Relaxed structures from a DFT study of Ti(OiPr)4 adsorbed on fluorinated monoclinic ZrO2(-111), with 18.0 F per nm²

They can include metastable forms and reference structures, such as a clean host or a free molecule. Learned potentials proposed many of the starting structures, and made any amorphous part.

A slab (F64O64Zr48), relaxed in r2SCAN+rVV10 with the first 64 atoms held:
176
Lattice="14.6517 0 0 -6.0015 12.1076 0 0 0 28" pbc="T T F"
F -1.188 3.018 5
F 6.138 3.018 5
F -4.189 9.071 5
F 3.137 9.071 5
F 3.344 3.913 5.579
F 10.669 3.913 5.579
F 0.343 9.966 5.579
F 7.669 9.966 5.579
F 3.648 1.282 5.81
F 10.974 1.282 5.81
F 0.647 7.336 5.81
F 7.973 7.336 5.81
F 1.18 2.117 5.916
F 8.506 2.117 5.916
F -1.821 8.17 5.916
F 5.505 8.17 5.916
F -1.558 5.227 6.113
F 5.767 5.227 6.113
F -4.559 11.281 6.113
F 2.767 11.281 6.113
F 6.365 0.936 6.454
F 13.691 0.936 6.454
F 3.365 6.99 6.454
F 10.69 6.99 6.454
Zr -0.658 3.302 6.788
Zr 6.668 3.302 6.788
Zr -3.659 9.356 6.788
Zr 3.667 9.356 6.788
O 1.018 4.455 6.852
O 8.344 4.455 6.852
O -1.983 10.508 6.852
O 5.343 10.508 6.852
Zr 2.614 3.014 7.079
Zr 9.94 3.014 7.079
Zr -0.387 9.068 7.079
Zr 6.939 9.068 7.079
Zr 4.585 0.244 7.25
Zr 11.911 0.244 7.25
Zr 1.585 6.298 7.25
Zr 8.91 6.298 7.25
F 4.723 2.578 7.526
F 12.049 2.578 7.526
F 1.722 8.632 7.526
F 9.048 8.632 7.526
Zr 0.621 0.079 7.721
Zr 7.947 0.079 7.721
Zr -2.38 6.133 7.721
Zr 4.946 6.133 7.721
F 2.638 0.884 7.911
F 9.964 0.884 7.911
F -0.362 6.938 7.911
F 6.963 6.938 7.911
O 3.226 4.962 7.962
O 10.552 4.962 7.962
O 0.225 11.016 7.962
O 7.551 11.016 7.962
O 0.502 2.165 8.222
O 7.828 2.165 8.222
O -2.498 8.219 8.222
O 4.827 8.219 8.222
O -1.274 4.549 8.47
O 6.051 4.549 8.47
O -4.275 10.602 8.47
O 3.051 10.602 8.47
O 4.813 0.631 9.22
O 12.157 0.625 9.196
O 1.831 6.676 9.172
O 9.164 6.663 9.194
O 2.836 2.833 9.502
O 10.214 2.884 9.523
O -0.146 8.973 9.507
O 7.19 8.964 9.501
O 0.358 0.137 9.843
O 7.658 0.134 9.842
O -2.652 6.19 9.834
O 4.667 6.207 9.828
Zr 2.839 4.952 10.095
Zr 10.154 4.97 10.125
Zr 7.121 11.058 10.133
Zr -0.198 11.078 10.16
Zr 0.957 2.167 10.335
Zr 8.273 2.187 10.326
O 0.908 4.281 10.281
O 8.242 4.289 10.264
Zr -2.046 8.232 10.327
Zr 5.286 8.239 10.34
O -2.101 10.367 10.327
O 5.213 10.368 10.276
Zr -1.098 4.745 10.526
Zr -4.105 10.811 10.535
Zr 3.219 10.819 10.534
O -1.048 2.625 10.576
O 6.274 2.617 10.564
Zr 6.209 4.755 10.557
O -4.053 8.692 10.575
O 3.266 8.698 10.596
Zr 1.358 7.997 10.695
Zr 8.672 7.984 10.721
Zr 11.686 1.94 10.779
Zr 4.357 1.956 10.792
O -0.486 6.8 11.003
O 6.825 6.832 11
O 9.811 0.752 11.051
O 2.489 0.737 11.161
O 4.326 4.009 11.2
O 11.657 4.039 11.382
O 1.288 10.109 11.375
O 8.622 10.093 11.357
O 2.337 6.307 11.603
O 12.618 0.248 11.693
O 9.716 6.306 11.678
O 5.294 0.311 11.765
O 1.123 2.415 12.442
O 8.343 2.35 12.41
O -1.812 8.439 12.403
O 5.538 8.537 12.399
O -0.542 4.794 12.62
O 6.906 4.883 12.59
O -3.719 10.722 12.662
O 3.601 10.816 12.659
O 11.211 1.991 12.949
F 4.593 6.125 12.866
O 1.012 7.98 12.872
O 8.316 8.001 12.871
F -2.727 6.039 12.993
F -5.891 12.094 13
Zr -0.697 6.835 13.122
Zr 6.562 6.855 13.149
Zr 9.49 0.81 13.157
F 2.612 4.399 13.215
F 1.468 12.071 13.18
Zr 2.13 0.687 13.275
O 3.763 1.981 13.295
F 9.762 4.336 13.401
Zr 2.677 6.642 13.516
F -0.482 10.424 13.476
F 6.833 10.486 13.497
Zr 9.914 6.646 13.623
Zr 8.954 9.919 13.64
Zr 12.835 0.675 13.693
Zr 1.651 9.904 13.68
Zr 5.514 0.673 13.773
O -1.169 2.541 13.892
Zr 11.883 3.914 13.85
Zr 0.565 3.606 13.976
Zr 7.719 3.648 14.047
O -4.123 8.494 14.028
O 3.227 8.488 13.959
O 6.02 2.558 14.083
Zr -2.437 9.625 14.079
Zr 4.859 9.7 14.12
F 0.912 5.925 14.403
F -2.259 11.876 14.425
F 5.033 12.027 14.414
F 8.13 6.094 14.501
Zr 4.185 3.674 14.607
F 1.157 1.626 14.791
F 8.742 1.763 14.766
F -1.47 7.742 14.752
F 5.758 7.783 14.764
F 5.851 4.855 14.879
F -4.52 11.099 14.863
F -1.184 4.723 14.99
F 2.963 10.791 14.982
F 10.924 5.605 15.066
F 3.555 5.68 15.129
F 0.874 9.139 15.243
F 8.22 9.197 15.238
F 13.588 0.014 15.325
F 11.249 2.977 15.366
F 2.071 3.718 15.398
F 0.263 12.017 15.37
F 8.206 3.965 15.852
F -2.251 9.802 15.944
F 5.336 9.953 15.924
F 4.257 2.575 16.125

The free adsorbate (C12H28O4Ti), relaxed in r2SCAN+rVV10:
45
C12H28O4Ti
Ti 0.16 -0.006 -0.366
C 0.099 3.337 0.899
C 0.261 2.136 1.818
C -1.002 1.848 2.612
O 0.617 0.992 1.07
H 1.017 3.52 0.34
H -0.708 3.152 0.187
H -0.142 4.234 1.474
H 1.087 2.325 2.516
H -1.835 1.67 1.927
H -0.869 0.962 3.233
H -1.259 2.692 3.255
C -3.336 -0.458 -0.563
C -2.68 0.588 -1.449
C -3.307 1.961 -1.278
O -1.299 0.679 -1.171
H -2.849 -1.425 -0.682
H -3.256 -0.164 0.487
H -4.394 -0.564 -0.812
H -2.78 0.281 -2.499
H -2.795 2.695 -1.901
H -4.362 1.94 -1.558
H -3.233 2.28 -0.236
C -0.915 -3.909 -0.292
C 0.283 -3.038 0.046
C 0.964 -3.469 1.333
O -0.145 -1.698 0.177
H -0.613 -4.952 -0.407
H -1.657 -3.848 0.507
H -1.379 -3.579 -1.222
H 1.006 -3.089 -0.781
H 0.258 -3.414 2.164
H 1.809 -2.816 1.556
H 1.329 -4.495 1.253
C 3.563 -0.77 -0.463
C 2.944 0.131 -1.521
C 3.294 1.593 -1.299
O 1.538 -0.031 -1.536
H 4.652 -0.694 -0.475
H 3.286 -1.811 -0.637
H 3.208 -0.475 0.528
H 3.303 -0.179 -2.512
H 4.373 1.746 -1.362
H 2.809 2.218 -2.05
H 2.954 1.907 -0.31
